First-principles data

formula, method, remark, result
N2 adspecies on the Al termination of Al3Ta(110), rev-vdW-DF2, -, "change in zero-point vibrational energy (ZPVE) upon adsorption 0.03 eV; net Bader charge of the adsorbate -2.76 e; work-function difference between the surface with and without the adsorbate, one adsorbate per 1.4 nm² 0.08 eV; highest harmonic vibrational frequency of the adsorbate 720 cm-1"
O2 on tetragonal MoSi2(112) with Si termination, rev-vdW-DF2, "the surface itself rearranges; some starts fell apart, so it may be short-lived", "change in zero-point vibrational energy (ZPVE) upon adsorption 0.04 eV; net Bader charge of the adsorbate -1.62 e; work-function difference between the surface with and without the adsorbate, one adsorbate per 1.24 nm² 0.48 eV; highest harmonic vibrational frequency of the adsorbate 593 cm-1"
O2* on Hf/N-terminated HfN(100), rev-vdW-DF2, the program warned about an electronic state, "change in zero-point vibrational energy (ZPVE) upon adsorption 0.05 eV; net Bader charge of the adsorbate -1.25 e; work-function difference between the surface with and without the adsorbate, one adsorbate per 1.03 nm² 0.73 eV; highest harmonic vibrational frequency of the adsorbate 827 cm-1"
W(CH3)6 adsorbed on W(110), rev-vdW-DF2, -, "change in zero-point vibrational energy (ZPVE) upon adsorption -0.07 eV; net Bader charge of the adsorbate -0.12 e; work-function difference between the surface with and without the adsorbate, one adsorbate per 1.14 nm² -1.09 eV; highest harmonic vibrational frequency of the adsorbate 3027 cm-1"
CpH adsorbed on Al-terminated γ-TiAl(110), rev-vdW-DF2, -, "change in zero-point vibrational energy (ZPVE) upon adsorption 0.01 eV; net Bader charge of the adsorbate -0.73 e; work-function difference between the surface with and without the adsorbate, one adsorbate per 1.37 nm² -0.25 eV; highest harmonic vibrational frequency of the adsorbate 3118 cm-1"
AlHBr2* on Al/Sc-terminated Al3Sc(111), rev-vdW-DF2, "some starts fell apart, so it may be short-lived", "change in zero-point vibrational energy (ZPVE) upon adsorption 0 eV; net Bader charge of the adsorbate -0.91 e; work-function difference between the surface with and without the adsorbate, one adsorbate per 1.16 nm² 0.32 eV; highest harmonic vibrational frequency of the adsorbate 1864 cm-1"
SiO* on Co/Si-terminated CoSi(100), rev-vdW-DF2, -, "change in zero-point vibrational energy (ZPVE) upon adsorption 0.05 eV; net Bader charge of the adsorbate -0.54 e; work-function difference between the surface with and without the adsorbate, one adsorbate per 1.17 nm² 0.14 eV; highest harmonic vibrational frequency of the adsorbate 738 cm-1"
SiF3N(CH3)2 adsorbed on the Si-terminated C54 TiSi2(111) surface, rev-vdW-DF2, -, "change in zero-point vibrational energy (ZPVE) upon adsorption 0.02 eV; net Bader charge of the adsorbate -0.01 e; work-function difference between the surface with and without the adsorbate, one adsorbate per 1.36 nm² -0.30 eV; highest harmonic vibrational frequency of the adsorbate 3021 cm-1"
CH4* on Al/Rh-terminated RhAl(110), rev-vdW-DF2, -, "change in zero-point vibrational energy (ZPVE) upon adsorption 0.01 eV; net Bader charge of the adsorbate -0.03 e; work-function difference between the surface with and without the adsorbate, one adsorbate per 1.01 nm² -0.07 eV; highest harmonic vibrational frequency of the adsorbate 3054 cm-1"
"SiF3I/RuSi(110) (CsCl-type, Ru/Si-terminated)", rev-vdW-DF2, -, "change in zero-point vibrational energy (ZPVE) upon adsorption 0.01 eV; net Bader charge of the adsorbate 0.06 e; work-function difference between the surface with and without the adsorbate, one adsorbate per 0.97 nm² -0.41 eV; highest harmonic vibrational frequency of the adsorbate 953 cm-1"
cyclo[CH2CH2CH2CH2CHCH] adsorbed on Mo(321), rev-vdW-DF2, -, "change in zero-point vibrational energy (ZPVE) upon adsorption -0.08 eV; net Bader charge of the adsorbate -0.65 e; work-function difference between the surface with and without the adsorbate, one adsorbate per 1.11 nm² -0.67 eV; highest harmonic vibrational frequency of the adsorbate 2985 cm-1"
Al(C2H5)Cl2 adspecies on the Al termination of Al3Ti(110), rev-vdW-DF2, -, "change in zero-point vibrational energy (ZPVE) upon adsorption 0 eV; net Bader charge of the adsorbate -1.09 e; work-function difference between the surface with and without the adsorbate, one adsorbate per 1.4 nm² 0.29 eV; highest harmonic vibrational frequency of the adsorbate 2967 cm-1"